| compound | space group | case | functional | remark | result | observed |
|---|---|---|---|---|---|---|
| Nb₃In intermetallic | P4/mmm, No. 123 | (110) face, 7.2 Å thick film | PBEsol | - | electronic DOS in a window of about ±0.2 eV centered on the Fermi energy 1.091 states/eV per atom | - |
| rubidium yttrium indium iodide (RbYIn₂I₆) | R3, No. 146 | - | r²SCAN | - | volume per atom 48.3 A^3/atom | - |
| Hf1 S3 Te3 Zr2 | P1, No. 1 | ultrathin sheet, 2 layers thick | HSE06+D3(BJ) | doubtful | theoretical electronic band gap 0.28 eV | - |
| tin gallium fluoride (SnGaF₅) | C2/c, No. 15 | Bi substituting for Sn (Bi_Sn), 1 of 4 replaced | mBEEF | - | net magnetic moment of the simulation cell (spin only) 1 μB; max. atomic spin moment ms 0.375 μB | - |
| lutetium oxybromide | - | ultrathin sheet | optPBE-vdW | - | valence band maximum below the vacuum level 7.26 eV | - |
| scandium copper phosphide (ScCu₄P₂) | R3̄m, No. 166 | (112̄0) face, 5.9 Å thick film | r²SCAN | - | mean nearest-neighbour distance 2.370 angstrom; extent of the slab's atomic coordinates along the surface normal 4.170 angstrom; shortest interatomic distance 2.269 angstrom | - |
| ZrTaIr₆ intermetallic | P4/mmm, No. 123 | neutral antisite Zr on the Ta sublattice (Zr_Ta), supercell size: 32 atoms, reference: pure elements | HSE06 | doubtful: it includes the strain energy of another functional's geometry | E_f -0.07 eV | - |
| RhAu₈ intermetallic | I4/mmm, No. 139 | (100) face, 8.6 Å thick film | PBEsol | doubtful | E_vac − EF 5.12 eV | - |
| Ga6 In1 N4 Sb3 | Cm, No. 8 | - | r²SCAN | - | volumetric mass density 6.177 g/cm3; mean nearest-neighbour distance 2.134 angstrom; a-axis length 14.13 angstrom; unit-cell parameter b 3.219 angstrom; lattice parameter c 11.29 angstrom; angle β between the conventional lattice vectors a and c 91.29 deg | - |
| Ga1 K1 Po2(101) surface | I4/mcm, No. 140 | 8.2 Å thick film | PBEsol | - | electron affinity 3.42 eV | - |
| V4CuTe8 | F-43m | (001) surface, 5.4 Å film | PBEsol+DMFT | - | maximum long-time d-shell magnetic moment in the paramagnetic phase 1.502 μB; largest instantaneous d-shell moment m_inst 2.323 μB; mass enhancement m*/m 2.479 | - |
| Ca3 Cu3 Ga6 Si2 Sn1 | C2, No. 5 | - | PBEsol | - | volume per atom 18.3 A^3/atom | - |
| Cs2BrClF2 | I4mm | neutral Cl-on-Br antisite, 30-atom cell, from the pure elements | PBEsol | - | E_f 0.13 eV | - |
| zirconium nickel copper silicide (ZrNiCuSi₂) | I4̄m2, No. 119 | - | LDA | - | electronic DOS in a window of about ±0.4 eV centered on the Fermi energy 0.304 states/eV per atom | - |
| scandium zinc gallium germanide (Sc₃ZnGa₃Ge₂) | P6̄2m, No. 189 | - | r²SCAN+D3(BJ) | - | formation energy per atom -0.63 eV/atom | - |
| Mg₃TaIr₄ intermetallic | P4/mmm, No. 123 | Pt substituting for Ir (Pt_Ir), 1 of 16 replaced | HSE06 | - | electronic DOS in a window of about ±0.4 eV centered on the Fermi energy 0.173 states/eV per atom | - |
| ordered Cd₀.₅Hg₀.₅Se₀.₇₅Te₀.₂₅ | P3m1, No. 156 | neutral antisite Hg on the Cd sublattice (Hg_Cd) (next to 1 Se and 3 Te), supercell size: 32 atoms, reference: pure elements | PBEsol | - | E_f 0.55 eV | - |
| S5 Se3 Ta1 W3 | Cm, No. 8 | neutral antisite Se on the W sublattice (Se_W) (site 2 of 3), 24 atoms per supercell | r²SCAN+SOC | - | electronic DOS in a window of about ±0.4 eV centered on the Fermi energy 0.166 states/eV per atom | - |
| TiVRhGa intermetallic | F4̄3m, No. 216 | (110) face, 8.6 Å thick film | r²SCAN | - | E_vac − EF 4.42 eV | - |
| Ca₃Pd₂Ag intermetallic | P4/mmm, No. 123 | (110) face, 10.0 Å thick film | HISS | - | electronic DOS in a window of about ±0.2 eV centered on the Fermi energy 0.258 states/eV per atom | - |
| Pt₃In intermetallic | C2/m, No. 12 | neutral vacancy on the Pt sublattice (V_Pt) (site 3 of 3), 32 atoms per supercell | r²SCAN+SOC | - | electronic DOS in a window of about ±0.4 eV centered on the Fermi energy 0.564 states/eV per atom | - |
| lanthanum copper phosphide (La₂Cu₂P₃) | P1̄, No. 2 | C substituting for P (C_P) (8-fold site), 1 of 12 replaced | HSE06 | - | electronic DOS in a window of about ±0.4 eV centered on the Fermi energy 0.210 states/eV per atom | - |
| cubic antiperovskite Ba₃SnO | - | Ge substituting for Sn (Ge_Sn), 1 of 7 replaced | HSE06 | - | ΔE_sub 0.75 eV | - |
| Sn2GeSi | Ama2 | (010) surface, 12.1 Å film, hydrogen-capped | SG4 | doubtful: it includes the strain energy of another functional's geometry | surface energy referenced to the bulk and molecular H₂ 0.543 J m-2 | - |
| rubidium calcium thorium selenide (Rb₂CaThSe₄) | P2/m, No. 10 | neutral vacancy on the Se sublattice (V_Se) (next to 1 Ca and 2 Th), supercell size: 32 atoms, reference: pure elements | r²SCAN+rVV10 | doubtful: it includes the strain energy of another functional's geometry | E_f 5.19 eV | - |
| ordered Fe₂Ga₀.₅Al₂.₅ | P4/mmm, No. 123 | In substituting for Ga (In_Ga), 1 of 4 replaced | GAM | doubtful: it includes the strain energy of another functional's geometry | ΔE_sub 2.10 eV | - |
| palladium platinum antimonide (PdPtSb₂) | P3̄m1, No. 164 | (101̄0) face, 10.7 Å thick film | PET-OMat-S (machine-learned potential) | - | specific surface energy 0.58 J m-2 | - |
| Ca3Au4Ge2 | C2/m | - | PET-OMAD-S (machine-learned potential) | - | minimum optical phonon frequency ω_min at the Γ point (imaginary modes negative) 39.20 cm⁻¹ | - |
| IrPTe | P213 | neutral P-on-Ir antisite, 24-atom cell | optB88-vdW | - | theoretical widest DOS gap near the Fermi level EF 0.210 eV; theoretical HOMO-LUMO energy gap ΔEHL 0.043 eV | - |
| 2H-tin disulfide | P3̄m1, No. 164 | Si substituting for Sn (Si_Sn), 5.56% Si doping | TPSSh | - | theoretical widest DOS gap near the Fermi level EF 2.133 eV; theoretical HOMO-LUMO energy gap ΔEHL 2.133 eV | SnS2 (P-3m1): band gap 2.28 eV (single crystal, p-type, halogen-free vapor transport, 5% excess sulfur) |
| Cd4ZnS5 | I-4 | - | DD-PBE0 | - | theoretical widest DOS gap near the Fermi level EF 2.269 eV; theoretical HOMO-LUMO energy gap ΔEHL 2.269 eV | - |
| GeSb2Te4 | R-3m | P substituting for Te (next to 3 Ge and 3 Te), 1 in 16 | MACE-MPA-0 (machine-learned potential) | - | ΔE_sub 1.00 eV | - |